First-principles data

## FeHfKS3 in P21/m, no. 11
r2SCAN results
cohesive energy with spin-orbit coupling: 4.80 eV/atom